{"formula": "NH-terminated TiN(111) (1 ML of NH on the sites of the next N layer)", "case": "C atom (bonded to 2 H, C and Al; one of 3 alike) of intact adsorbed AlEt3, areal coverage of 1.08 per square nanometer", "xc": "RPBE ΔSCF on r²SCAN+rVV10 geometries", "remark": "its lab check passed, but had no case like this; an idealized termination; the hole is probably overscreened in this small cell", "C 1s binding energy (referenced to the Fermi level, calibrated to one measured line) [eV]": 283.78}
{"formula": "gaseous ICl3", "case": "name: iodine trichloride", "xc": "binary-encounter-Bethe (BEB) theory on G0W0 levels//ωB97X-D3(BJ)", "remark": "not checked against measurements", "100 eV total electron ionisation (EI) cross-section [Å²]": 14.7, "200 eV total electron ionisation (EI) cross-section [Å²]": 11.1, "500 eV total electron ionisation (EI) cross-section [Å²]": 6.22, "1000 eV total electron ionisation (EI) cross-section [Å²]": 3.70}
{"formula": "rutile SnO2", "sg": "P42/mnm", "case": "S on O's site, net spin 0 μB at charge +6 and 1 μB at charge +5, in a metastable form at charge +5", "xc": "HSE06", "remark": "it has rearranged away from the named sites; one charge is never the lowest (negative U); the same atoms are lower as another defect; an unsure charge correction", "charge-state transition level (6+/5+) referenced to the VBM [eV]": 1.82, "charge-state transition level (6+/5+) under the CBM [eV]": 1.04}
{"formula": "the aqueous equilibrium [Pt(H2O)4]²⁺ + I⁻ ⇌ [PtI(H2O)3]⁺ + H2O", "xc": "ωB97M-V/SMD//B3LYP-D4 with 12 explicit outer waters", "remark": "this method missed its lab check; the method's mean absolute error on like measurements is 2.5 log units", "log10 K_assoc at T = 25 °C": 7.1, "standard Gibbs free energy of reaction at 25 °C [kJ mol⁻¹]": -40.3}
{"formula": "4H-SiC", "case": "As_Si-F_C, 4H polytype, charge +1, spin 1/2, on the hexagonal site of Si and the quasi-cubic site of C, about C1 symmetry, nucleus: Si with 3 C at 1.86 to 1.88 Å, with the most spin", "xc": "PBEsol on HSE06 geometries", "spin density integrated over the atom's Voronoi cell [electrons]": 0.345}
{"formula": "product complex of the gas-phase reaction CoCp(CO)2 + SiF(OSiH3)3 → CoF(CO)2 + Si(OSiH3)3(cyclo[CHCHCHCHCH])", "case": "singlet; second reactant: a molecular model of a fluoride; surface modeled: silica", "xc": "PW6B95-D3(BJ)//ωB97X-D3(BJ)", "remark": "not checked against measurements", "H_rel (298 K, separated reactants as zero) [kJ mol⁻¹]": 178.2}
{"formula": "shorted thin-film capacitor of wurtzite-structured Zn₀.₆₇Mg₀.₃₃O(0001) with Al-terminated CoAl(001) as top and bottom electrodes", "case": "film 8 cation planes thick, ordered alloy with zigzag chains of the rarer cation, CsCl-type CoAl electrodes strained to fit it, single polarization domain", "xc": "LDA on r²SCAN+rVV10 geometries", "remark": "the same calculation in HSE06 missed its lab check; an interface reacted; sensitive to the k-mesh; carriers spilled into the film in r2SCAN+rVV10, so barriers and fields reflect a pinned band edge, not the interface", "electron injection barrier at the electrode from which the polarization points away [eV]": -0.47, "electron injection barrier at the electrode to which the polarization points [eV]": -0.69, "φBp at the interface where P points from the electrode into the film [eV]": 2.14, "Schottky barrier for holes ΦBp (P toward the contact) [eV]": 2.35}
{"formula": "TiO₂", "sg": "P4₂/mnm", "case": "rutile-type, tension parallel to [001] (other stress components fully relaxed)", "xc": "HSE06 on r²SCAN geometries", "remark": "past the first instability in r2SCAN; on a coarse k-mesh that may miss the band edges", "bandgap at the r2SCAN peak stress [eV]": 2.79}